Relaxed structures from a DFT study of interstitial Cu at the Cd core of the 30° Shockley partial in CdTe (F-43m)

They can include metastable forms and reference structures, such as a clean host or a free molecule. Learned potentials proposed many of the starting structures, and made any amorphous part.

The defect in the dipole's cell (Cd288CuTe288), relaxed in r2SCAN:
577
Lattice="24.8616 -22.7179 1.0841 23.4425 22.7179 -1.3517 0 0 18.5481" pbc="T T T"
Cd 33.181 11.874 -0.665
Te 30.523 10.886 -0.551
Cd 17.088 11.743 -0.555
Te 27.89 7.085 -0.456
Cd 22.491 7.99 -0.452
Cd 30.544 8.062 -0.528
Te 22.485 10.837 -0.491
Cd 25.161 11.794 -0.49
Te 17.134 14.623 -0.538
Te 25.182 14.635 -0.464
Cd 19.841 15.523 -0.474
Cd 27.861 15.61 -0.506
Cd 27.957 4.254 -0.36
Te 19.901 18.386 -0.353
Te 27.902 18.443 -0.421
Cd 22.606 19.365 -0.373
Te 30.876 -0.511 -0.134
Cd 17.448 0.374 -0.057
Cd 25.517 0.467 -0.141
Cd 33.485 0.51 -0.128
Te 20.354 -4.248 0.126
Cd 31.09 -3.351 0.107
Cd 23.012 -3.31 0.058
Te 36.607 -4.215 0.205
Te 17.765 -8.029 0.345
Cd 36.593 -7.103 0.334
Cd 15.045 -3.243 0.343
Cd 12.419 -7.07 0.615
Cd 39.293 -3.376 0.628
Te 9.742 -8.032 0.732
Te 12.401 -4.276 0.689
Cd 7.143 -3.28 0.848
Te 47.578 -0.505 0.842
Te 39.558 -0.487 0.961
Te 7.232 -0.448 0.961
Cd 44.955 0.468 1.028
Cd 4.6 0.502 1.086
Te 4.871 3.333 1.326
Cd 7.597 4.253 1.337
Cd 39.931 4.43 1.387
Te 7.653 7.105 1.44
Te 39.926 7.221 1.423
Cd 37.191 0.799 1.607
Te 13.119 3.177 1.615
Cd 10.372 7.972 1.552
Cd 34.537 8.136 1.629
Te 34.534 10.944 1.644
Cd 13.067 11.769 1.641
Te 37.241 3.546 1.65
Te 15.762 7.033 1.73
Cd 15.777 4.165 1.781
Te 31.903 7.115 1.786
Cd 18.442 7.966 1.817
Te 18.447 10.828 1.768
Te 26.51 10.861 1.827
Cd 21.132 11.758 1.826
Cd 29.178 11.832 1.772
Te 21.167 14.611 1.849
Te 29.187 14.66 1.805
Te 21.267 3.299 1.932
Cd 31.938 4.295 1.867
Te 23.863 7.074 1.873
Cd 26.53 8.025 1.86
Cd 23.851 15.572 1.858
Te 23.904 18.417 1.943
Cd 26.593 19.399 1.905
Cd 13.598 0.306 1.987
Te 29.314 3.292 1.964
Cd 23.931 4.234 1.967
Te 26.873 -0.491 2.187
Te 34.855 -0.508 2.212
Cd 21.508 0.472 2.171
Cd 29.519 0.467 2.17
Te 18.872 -0.485 2.256
Cd 24.408 -18.441 2.448
Te 24.377 -4.254 2.381
Te 32.486 -4.272 2.438
Cd 27.044 -3.325 2.371
Te 21.711 -19.423 2.522
Te 24.471 -15.608 2.53
Cd 27.162 -14.657 2.501
Te 27.176 -11.816 2.523
Cd 29.863 -10.889 2.538
Te 21.782 -8.021 2.542
Te 29.848 -8.039 2.492
Cd 24.454 -7.087 2.483
Cd 32.535 -7.134 2.547
Cd 35.172 -3.377 2.495
Cd 19.006 -3.307 2.451
Cd 19.181 -14.598 2.632
Te 35.243 -11.875 2.619
Cd 21.826 -10.845 2.57
Te 16.37 -4.282 2.627
Te 19.148 -11.785 2.669
Te 37.939 -8.068 2.657
Cd 16.421 -7.089 2.672
Cd 13.771 -10.841 2.852
Te 13.755 -8.034 2.916
Cd 40.624 -7.164 2.858
Te 40.685 -4.292 2.917
Cd 43.393 -3.379 3.036
Cd 11.126 -3.276 3.035
Cd 8.417 -7.075 3.058
Te 8.443 -4.257 3.147
Te 11.188 -0.472 3.326
Te 43.552 -0.529 3.261
Cd 8.58 0.534 3.261
Cd 40.947 0.536 3.299
Te 3.261 -0.477 3.394
Cd 0.617 0.479 3.447
Te 41.186 3.333 3.65
Te 8.948 3.343 3.662
Cd 38.582 8.144 3.76
Cd 11.72 4.173 3.864
Te 11.701 7.041 3.894
Te 35.899 7.231 3.945
Cd 35.841 4.44 3.99
Cd 14.398 7.942 4.047
Te 14.408 10.819 3.972
Cd 33.183 11.877 3.972
Te 17.212 3.28 4.143
Te 19.819 7.064 4.147
Cd 30.545 8.061 4.107
Te 22.487 10.841 4.146
Te 30.525 10.886 4.085
Cd 17.09 11.751 4.082
Cd 25.163 11.796 4.147
Te 17.126 14.617 4.078
Cd 27.86 15.611 4.13
Te 33.281 3.322 4.199
Cd 19.881 4.216 4.241
Te 27.892 7.085 4.179
Cd 22.496 7.996 4.188
Te 25.183 14.636 4.172
Cd 19.819 15.544 4.164
Te 19.885 18.398 4.247
Te 27.903 18.444 4.213
Te 25.306 3.296 4.295
Cd 27.957 4.254 4.275
Cd 22.581 19.369 4.265
Te 14.904 -0.502 4.497
Te 22.871 -0.48 4.498
Te 30.865 -0.51 4.507
Cd 25.519 0.468 4.494
Cd 33.471 0.517 4.518
Cd 17.525 0.47 4.579
Cd 28.412 -18.443 4.734
Te 28.414 -4.266 4.699
Cd 23.02 -3.309 4.695
Cd 31.09 -3.35 4.741
Te 25.71 -19.407 4.758
Te 28.489 -15.601 4.817
Cd 31.191 -14.676 4.848
Cd 25.834 -10.871 4.841
Te 25.804 -8.033 4.804
Cd 28.482 -7.109 4.803
Te 20.366 -4.257 4.769
Te 36.613 -4.222 4.839
Cd 20.432 -18.419 4.853
Te 20.473 -15.598 4.938
Cd 23.158 -14.641 4.854
Te 23.153 -11.81 4.884
Te 31.211 -11.823 4.86
Cd 33.912 -10.928 4.94
Te 33.909 -8.056 4.874
Cd 20.433 -7.079 4.866
Cd 15.028 -3.279 4.945
Cd 17.804 -10.848 4.998
Te 17.77 -8.035 4.986
Cd 36.588 -7.108 4.96
Te 15.121 -11.768 5.163
Cd 39.314 -3.392 5.246
Cd 12.422 -7.08 5.252
Te 12.396 -4.277 5.349
Te 9.741 -8.028 5.37
Cd 7.145 -3.287 5.477
Te 47.58 -0.503 5.49
Te 7.247 -0.453 5.584
Te 39.572 -0.514 5.586
Cd 44.941 0.472 5.574
Cd 4.612 0.501 5.718
Cd 12.494 0.301 5.827
Te 4.881 3.332 5.962
Cd 7.611 4.246 5.994
Cd 39.945 4.392 5.985
Te 7.659 7.1 6.085
Te 39.929 7.191 6.056
Cd 37.213 0.769 6.221
Te 13.034 3.166 6.182
Cd 10.381 7.952 6.235
Te 37.248 3.523 6.283
Cd 34.532 8.145 6.275
Te 34.533 10.951 6.286
Cd 13.061 11.779 6.276
Cd 15.745 4.066 6.439
Te 15.74 6.964 6.372
Te 31.9 7.119 6.426
Te 18.439 10.803 6.4
Cd 29.18 11.828 6.409
Te 29.185 14.656 6.441
Cd 31.93 4.299 6.51
Te 23.868 7.073 6.509
Cd 18.41 7.937 6.455
Cd 26.535 8.023 6.498
Te 26.512 10.859 6.463
Cd 21.119 11.752 6.46
Te 21.16 14.605 6.475
Cd 23.842 15.571 6.491
Cd 26.59 19.396 6.54
Te 21.275 3.298 6.575
Te 29.308 3.292 6.603
Cd 23.939 4.234 6.606
Te 23.902 18.415 6.572
Te 26.865 -0.492 6.826
Te 34.858 -0.506 6.842
Cd 21.52 0.468 6.806
Cd 29.51 0.467 6.811
Te 18.883 -0.477 6.889
Te 24.376 -4.256 7.021
Cd 27.042 -3.326 7.007
Cd 24.402 -18.441 7.081
Cd 27.16 -14.656 7.136
Te 29.845 -8.039 7.127
Cd 24.452 -7.089 7.121
Te 32.485 -4.271 7.071
Cd 35.172 -3.375 7.117
Cd 18.991 -3.304 7.072
Te 21.714 -19.42 7.157
Te 24.471 -15.607 7.165
Te 27.173 -11.815 7.159
Cd 21.824 -10.85 7.208
Cd 29.861 -10.888 7.173
Te 21.781 -8.025 7.184
Cd 32.53 -7.132 7.178
Cd 19.175 -14.608 7.267
Te 35.245 -11.889 7.268
Te 19.147 -11.794 7.308
Te 37.943 -8.064 7.288
Cd 16.422 -7.074 7.303
Te 16.357 -4.27 7.259
Cd 13.77 -10.835 7.494
Cd 40.639 -7.17 7.476
Te 40.7 -4.301 7.549
Te 13.757 -8.028 7.557
Cd 43.412 -3.376 7.648
Cd 8.413 -7.078 7.7
Cd 11.087 -3.215 7.665
Te 8.429 -4.263 7.786
Te 43.582 -0.525 7.868
Cd 8.643 0.427 7.9
Cd 40.971 0.513 7.904
Te 3.273 -0.479 8.026
Cd 0.629 0.48 8.078
Te 11.232 -0.485 8.156
Te 8.93 3.28 8.31
Te 41.186 3.317 8.275
Cd 38.587 8.13 8.387
Cd 11.703 4.027 8.523
Te 11.709 6.943 8.547
Cd 35.848 4.43 8.612
Te 35.902 7.223 8.581
Te 14.402 10.806 8.6
Cd 33.181 11.874 8.616
Cd 14.379 7.928 8.668
Cd 30.544 8.061 8.75
Te 30.522 10.885 8.725
Cd 17.087 11.735 8.71
Te 17.13 14.601 8.703
Te 17.2 3.228 8.789
Te 33.283 3.323 8.834
Te 19.815 7.051 8.778
Te 27.891 7.084 8.82
Cd 22.491 7.988 8.82
Te 22.486 10.834 8.776
Cd 25.161 11.794 8.781
Te 25.183 14.634 8.803
Cd 19.82 15.54 8.789
Cd 27.86 15.609 8.765
Te 27.904 18.442 8.848
Te 25.307 3.294 8.938
Cd 19.853 4.199 8.869
Cd 27.958 4.253 8.918
Te 19.889 18.394 8.873
Cd 22.584 19.368 8.894
Te 14.862 -0.553 8.961
Te 22.868 -0.48 9.143
Te 30.865 -0.512 9.142
Cd 25.518 0.466 9.138
Cd 33.471 0.518 9.143
Cd 17.447 0.374 9.218
Te 28.41 -4.269 9.335
Cd 23.012 -3.31 9.332
Te 25.712 -19.406 9.391
Cd 28.412 -18.445 9.365
Te 25.803 -8.036 9.441
Cd 28.481 -7.112 9.441
Te 20.354 -4.249 9.4
Cd 31.085 -3.352 9.371
Cd 20.428 -18.429 9.483
Te 28.485 -15.601 9.451
Cd 31.183 -14.671 9.48
Cd 23.155 -14.646 9.49
Te 23.153 -11.815 9.521
Te 31.208 -11.818 9.495
Cd 25.834 -10.873 9.479
Te 33.907 -8.045 9.507
Cd 20.427 -7.071 9.502
Te 36.613 -4.219 9.466
Te 20.473 -15.605 9.574
Cd 33.906 -10.912 9.567
Cd 17.801 -10.845 9.632
Te 17.765 -8.031 9.62
Cd 36.59 -7.106 9.585
Cd 15.044 -3.243 9.618
Te 15.123 -11.78 9.797
Cd 12.417 -7.068 9.891
Cd 39.317 -3.391 9.855
Te 9.741 -8.032 10.009
Te 12.4 -4.275 9.965
Cd 7.143 -3.28 10.12
Te 47.595 -0.505 10.125
Te 39.582 -0.516 10.215
Te 7.233 -0.449 10.237
Cd 44.958 0.472 10.17
Cd 4.599 0.5 10.36
Te 4.871 3.332 10.599
Cd 7.596 4.251 10.61
Cd 39.95 4.382 10.602
Te 7.653 7.104 10.714
Te 39.93 7.182 10.69
Cd 37.214 0.762 10.832
Cd 10.372 7.97 10.825
Te 13.118 3.177 10.89
Te 37.252 3.515 10.912
Cd 34.541 8.129 10.916
Te 34.535 10.939 10.924
Cd 13.067 11.766 10.908
Te 15.762 7.032 11.007
Te 18.45 10.822 11.036
Cd 29.177 11.832 11.047
Cd 15.777 4.164 11.056
Cd 31.937 4.296 11.149
Te 23.862 7.074 11.147
Te 31.904 7.116 11.065
Cd 18.443 7.961 11.09
Cd 26.529 8.025 11.134
Te 26.508 10.861 11.1
Cd 21.134 11.753 11.092
Te 21.174 14.605 11.099
Te 29.186 14.661 11.079
Cd 23.855 15.572 11.125
Te 21.266 3.299 11.208
Te 29.314 3.29 11.243
Cd 23.931 4.234 11.242
Te 23.91 18.416 11.202
Cd 26.597 19.401 11.174
Cd 13.597 0.307 11.262
Cd 21.508 0.472 11.446
Te 18.871 -0.485 11.531
Te 26.877 -0.492 11.466
Te 34.858 -0.504 11.47
Cd 29.525 0.465 11.454
Cd 27.043 -3.326 11.644
Cd 24.404 -18.442 11.715
Te 24.377 -4.256 11.655
Te 32.471 -4.277 11.705
Cd 35.15 -3.371 11.723
Cd 19.006 -3.307 11.725
Te 21.716 -19.422 11.791
Te 24.472 -15.608 11.802
Cd 27.161 -14.658 11.774
Te 27.173 -11.817 11.797
Cd 21.822 -10.851 11.842
Cd 29.861 -10.891 11.811
Te 21.78 -8.026 11.816
Te 29.843 -8.042 11.766
Cd 24.452 -7.089 11.757
Cd 32.53 -7.139 11.818
Cd 19.174 -14.609 11.897
Te 35.242 -11.877 11.892
Te 19.145 -11.795 11.942
Te 37.939 -8.072 11.918
Cd 16.421 -7.09 11.946
Te 16.37 -4.283 11.902
Cd 13.769 -10.841 12.125
Cd 40.633 -7.186 12.087
Te 13.754 -8.034 12.191
Te 40.71 -4.317 12.16
Cd 8.415 -7.073 12.333
Cd 43.418 -3.382 12.268
Cd 11.125 -3.274 12.31
Te 8.442 -4.256 12.422
Te 43.602 -0.534 12.477
Cd 8.579 0.536 12.536
Cd 41.002 0.512 12.509
Te 11.188 -0.471 12.603
Te 3.267 -0.476 12.673
Cd 0.623 0.48 12.722
Te 8.949 3.345 12.937
Te 41.188 3.311 12.905
Cd 38.584 8.135 13.012
Cd 11.72 4.175 13.138
Te 11.702 7.044 13.168
Te 35.909 7.199 13.222
Te 14.409 10.828 13.246
Cd 33.181 11.878 13.247
Cd 35.861 4.402 13.25
Cd 14.399 7.947 13.321
Cd 17.097 11.74 13.349
Te 17.15 14.615 13.32
Te 17.212 3.281 13.418
Te 19.818 7.066 13.424
Cd 30.543 8.062 13.383
Te 22.485 10.843 13.419
Te 30.523 10.887 13.36
Cd 25.162 11.796 13.42
Te 25.183 14.637 13.443
Cd 19.855 15.517 13.424
Cd 27.861 15.612 13.404
Te 33.29 3.317 13.476
Cd 19.88 4.218 13.516
Te 27.889 7.086 13.454
Cd 22.496 7.997 13.462
Te 19.918 18.376 13.48
Te 27.902 18.445 13.486
Cd 22.616 19.371 13.53
Te 25.306 3.296 13.571
Cd 27.957 4.255 13.551
Te 14.904 -0.502 13.772
Te 22.872 -0.481 13.773
Te 30.888 -0.507 13.787
Cd 25.52 0.468 13.77
Cd 33.502 0.514 13.791
Cd 17.525 0.471 13.853
Te 25.713 -19.406 14.028
Cd 28.414 -18.443 14.007
Te 20.367 -4.258 14.043
Te 28.414 -4.265 13.974
Cd 23.021 -3.31 13.969
Cd 31.088 -3.348 14.013
Cd 20.43 -18.423 14.11
Te 28.489 -15.601 14.09
Cd 31.192 -14.678 14.121
Cd 23.156 -14.642 14.123
Te 31.209 -11.825 14.133
Cd 25.833 -10.871 14.115
Te 33.903 -8.063 14.147
Te 25.803 -8.033 14.078
Cd 20.432 -7.081 14.138
Cd 28.481 -7.108 14.078
Te 36.552 -4.236 14.097
Te 20.472 -15.601 14.207
Te 23.152 -11.812 14.158
Cd 33.91 -10.934 14.211
Cd 36.581 -7.123 14.211
Cd 15.028 -3.279 14.219
Cd 17.803 -10.852 14.269
Te 17.77 -8.038 14.259
Te 15.121 -11.778 14.43
Cd 39.248 -3.473 14.414
Cd 12.42 -7.08 14.526
Te 9.74 -8.027 14.645
Te 12.395 -4.276 14.623
Cd 7.145 -3.285 14.751
Te 47.578 -0.501 14.77
Cd 44.945 0.488 14.767
Te 39.684 -0.579 14.871
Te 7.248 -0.451 14.861
Cd 4.614 0.503 14.996
Cd 12.495 0.303 15.102
Te 4.883 3.334 15.237
Cd 39.929 4.41 15.196
Cd 7.614 4.25 15.269
Te 39.929 7.202 15.321
Te 7.662 7.104 15.36
Te 13.035 3.169 15.457
Cd 10.385 7.958 15.509
Cd 34.535 8.137 15.537
Cd 13.066 11.792 15.55
Cd 37.312 0.714 15.624
Te 37.27 3.473 15.556
Te 15.74 6.97 15.647
Te 34.534 10.944 15.555
Cd 15.745 4.07 15.714
Te 31.901 7.116 15.699
Cd 18.409 7.942 15.732
Te 18.437 10.811 15.68
Te 26.509 10.861 15.738
Cd 21.122 11.744 15.737
Cd 29.178 11.83 15.683
Te 29.183 14.658 15.716
Te 21.275 3.299 15.849
Cd 31.934 4.297 15.784
Te 23.866 7.075 15.784
Cd 26.533 8.026 15.772
Te 21.168 14.602 15.754
Cd 23.854 15.567 15.767
Te 23.907 18.413 15.849
Cd 26.598 19.398 15.816
Te 29.311 3.292 15.877
Cd 23.937 4.236 15.88
Te 26.872 -0.491 16.1
Te 34.898 -0.51 16.123
Cd 21.519 0.469 16.079
Cd 29.518 0.467 16.083
Te 18.883 -0.478 16.163
Cd 24.41 -18.437 16.348
Te 24.378 -4.255 16.295
Te 32.478 -4.272 16.347
Cd 18.991 -3.304 16.345
Cd 27.045 -3.325 16.284
Te 21.715 -19.417 16.423
Te 24.471 -15.604 16.437
Cd 27.161 -14.655 16.408
Te 27.174 -11.814 16.432
Cd 29.861 -10.888 16.446
Te 29.845 -8.039 16.402
Cd 24.453 -7.087 16.395
Cd 35.16 -3.377 16.408
Cd 19.18 -14.606 16.533
Te 35.251 -11.88 16.542
Cd 21.824 -10.848 16.48
Te 21.781 -8.023 16.458
Cd 32.531 -7.133 16.453
Te 16.357 -4.272 16.532
Cu 41.424 -1.8 16.467
Te 19.147 -11.792 16.581
Te 37.945 -8.035 16.562
Cd 16.421 -7.075 16.575
Cd 40.675 -7.305 16.739
Cd 13.771 -10.838 16.761
Te 13.757 -8.032 16.828
Te 40.661 -4.26 16.808
Cd 43.543 -3.492 16.924
Cd 11.086 -3.215 16.94
Cd 8.412 -7.076 16.974
Te 8.428 -4.261 17.061
Te 43.597 -0.526 17.121
Cd 8.645 0.429 17.175
Te 3.266 -0.477 17.303
Cd 0.628 0.495 17.35
Te 11.233 -0.484 17.431
Cd 40.995 0.722 17.355
Te 8.931 3.282 17.585
Te 41.188 3.46 17.555
Cd 38.583 8.135 17.654
Cd 11.705 4.031 17.797
Te 11.711 6.949 17.821
Te 35.903 7.217 17.846
Cd 35.858 4.425 17.87
Cd 14.38 7.937 17.942
Te 14.403 10.818 17.875
Te 17.2 3.229 18.062
Te 33.294 3.316 18.105
Cd 19.852 4.202 18.143
Te 19.815 7.055 18.054
Te 14.863 -0.554 18.234
Te 25.307 3.296 18.21
Te 22.868 -0.479 18.415
Cd 28.416 -18.441 18.639
Te 28.415 -4.266 18.612
Te 25.71 -19.397 18.665
Te 28.486 -15.598 18.725
Te 25.807 -8.031 18.716
Cd 28.485 -7.108 18.716
Cd 20.477 -18.397 18.754
Te 20.482 -15.581 18.849
Cd 31.185 -14.668 18.754
Cd 23.169 -14.632 18.764
Te 23.158 -11.805 18.796
Te 31.21 -11.816 18.769
Cd 25.839 -10.867 18.753
Cd 33.908 -10.909 18.844
Te 33.912 -8.041 18.782
Cd 20.428 -7.07 18.776
Cd 17.802 -10.843 18.905
Te 15.122 -11.775 19.067
